Compound & Case & Theory & Remark & Result \\
\hline
layered hexagonal (held flat) Zn0.67Mg0.33O with Be on 8.33% of the cation sites & stress-free, one quasi-random Zn28Mg16Be4O48 cell & r²SCAN & not checked against measurements & relative energy (wurtzite phase = 0) 82.2 meV per formula unit \\
hcp cobalt & substitutional vanadium atom & RPBE & this method missed its lab check & formation energy relative to the unstrained crystal at -1.5% hydrostatic volume strain 19 meV; formation energy relative to the unstrained crystal at +1.5% hydrostatic volume strain -20 meV; E_f(ε) − E_f(0) for biaxial strain ε = -2% in the (001) plane 55 meV; E_f(ε) − E_f(0) for biaxial strain ε = +2% in the (001) plane -65 meV; change in defect formation energy at -1% strain under uniaxial stress along [100] 8 meV; change in defect formation energy at +1% strain under uniaxial stress along [100] -8 meV \\
gaseous CF3Cl & name: chlorotrifluoromethane & binary-encounter-Bethe (BEB) theory on Hartree-Fock orbitals with an ωB97M-V threshold & - & maximum of the total ionization cross section σ_ion(E) for electron collisions 6.92 Å² \\
SrTiO3 (perovskite) & (111) film clamped to the lattice of SrIrO3, space group Cc, pseudocubic axes a ≤ b ≤ c, single domain at 0 K and fixed strain & LDA & the same calculation in r2SCAN+rVV10 missed its lab check; a very soft mode makes the permittivity uncertain normal to the film; functionals disagree over twofold along one direction; functionals disagree on how polar it is; the cell is polar, so this may be a frozen ferroelectric's response; omits the quantum motion that keeps real SrTiO3 non-polar & lowest principal static k-value 350; middle eigenvalue of ε_static 760; ε_static (largest eigenvalue) 1390 \\
O-covered Mo(110) (0.50 ML, threefold sites, 2×1) & surface Mo atom (bonded to 2 O and 10 Mo, and to C of the adsorbate; 1.1 Å below the adsorbate-free surface's top heavy atom) beside intact adsorbed RuCpEt(CO)2, adsorbate coverage of 0.89 per nm² & r2SCAN ΔSCF on r2SCAN+rVV10 geometries & its lab check passed, but had no case like this & binding energy of the Mo 3d5/2 photoemission line (zero at the Fermi level, calibrated using one measured line) 228.29 eV; XPS chemical shift of Mo 3d5/2 from the substrate component 0.40 eV; Mo 3d5/2 BE shift from the substrate line (initial-state part only) 0.47 eV; relaxation contribution to the Mo 3d5/2 chemical shift with respect to the substrate peak -0.07 eV \\
the reaction Mo(C6H6)2* → Mo(cyclo[CCHCHCHCHCH])(C6H6)* + H* on Si-terminated tetragonal MoSi2(112) precovered with 15.7 Si per nm² & 1.65 nm² cell & rev-vdW-DF2 & this method missed its lab check on clean surfaces' barriers; the surface itself rearranges; the layer rearranges into a lower form than its reference; the search may have missed a lower arrangement of the layer; the layer is metastable; the barrier may be too low, as DFT didn't follow the whole path; no saddle, as the path falls straight to the products; the top lies below the separated reactants or products & ΔE_max of the proposed path vs. adsorbed reactant -0.06 eV; E_max of the proposed path vs. gas-phase reactant -1.15 eV \\
low-density non-crystalline InGaZnO4 (mass density 5.24 g/cm³) & O atom (bonded to 1 In and 2 Zn; 2.80 Å from the defect) at interstitial H (charge -1; as H on metal; nearest metals Zn at 1.8 Å, In at 1.9 Å, Zn at 2.7 Å, Ga at 2.7 Å and In at 2.8 Å) & r²SCAN & not checked against measurements; a learned potential made the glass; usually not the lowest form at this charge; includes a lasting rearrangement of the glass; without the cell's charged background, about 0.2 eV higher per unit of positive charge; with the core hole its sign may differ & O 1s binding energy shift in the initial-state approximation, relative to the O mean in the pristine film -0.69 eV; defect-induced initial-state shift in the O 1s binding energy of the same atom 0.05 eV \\
N at the coincidence interface of Cu(111) with two sheets of graphene & one solute atom per 0.66 nm², matched at 12:13 surface cells, rotated by 16.1°, graphene strained by -1.5% and -1.5% & r2SCAN+rVV10 & the same calculation in r2SCAN missed its lab check; an idealized interface, with no sites tried inside the graphene & Rice–Wang ΔW_sep per solute atom (solute on the graphene fracture surface, < 0 if embrittling) 3.16 eV; change in the work of separation per area (solute on the graphene fracture surface) 0.77 J/m² \\